First-principles data

Task: estimate the r2SCAN+rVV10 result for tetragonal rubidium tribromide (RbBr3) [#140].
Answer: density 3.78 g/cm³, energy relative to competing phases 42 meV/atom and atomisation energy per atom 2.34 eV per atom

Task: estimate the DFT-PBE result for TiSn2O6 [P42/mnm].
Answer: density 5.89 g/cm³, energy relative to competing phases 41 meV/atom and atomisation energy per atom 5.43 eV per atom

Task: estimate the r2SCAN+rVV10 result for monoclinic Cl2Pd2SSe [#8].
Answer: density 4.92 g/cm³, energy relative to competing phases 34 meV/atom and atomisation energy per atom 3.40 eV per atom

Task: estimate the vdW-DF-cx result for rhombohedral LiS2Sm [#166].
Answer: density 4.37 g/cm³ and energy relative to competing phases 43 meV/atom

Task: estimate the DFT-r2SCAN result for cubic CsF6Tl2 [#225] (NSP calculation).
Answer: density 5.91 g/cm³, atomisation energy per atom 3.32 eV per atom and DOS at EF 0.11 per eV per atom

Task: estimate the r2SCAN+rVV10 result for triclinic Cu3Mn2O6 [#2].
Answer: density 6.10 g/cm³, atomisation energy per atom 4.68 eV per atom and DOS at EF 0.205 per eV per atom

Task: estimate the r2SCAN+rVV10 result for UNBr [P4/nmm].
Answer: density 9.21 g/cm³, energy relative to competing phases -108 meV/atom and atomisation energy per atom 5.93 eV per atom

Q: What does DFT-r2SCAN give for orthorhombic tripotassium vanadate (K3VO4) [#42] (NSP calculation)?
A: The density is 2.76 g/cm³ and the atomisation energy per atom is 4.65 eV per atom.

Task: estimate the DFT-r2SCAN result for rhombohedral B2NU [#166].
Answer: density 10.32 g/cm³, energy relative to competing phases 216 meV/atom, atomisation energy per atom 6.48 eV per atom and DOS at EF 0.44 per eV per atom

Experiment gives VO(SO4) (P4/n) a density of 3.36 g/cm³ (α, powder, X-ray density).
Task: estimate the r2SCAN+U result for α-vanadium oxysulfate [#85].
Answer: density 3.50 g/cm³

Task: estimate the DFT-PBE result for orthorhombic lithium ditungstate (Li2W2O7) [#44].
Answer: density 2.11 g/cm³, energy relative to competing phases 46 meV/atom and atomisation energy per atom 5.99 eV per atom

Q: What does r2SCAN+rVV10 give for LiAgTe [F-43m]?
A: The density is 5.70 g/cm³, the energy relative to competing phases is 25 meV/atom and the atomisation energy per atom is 3.04 eV per atom.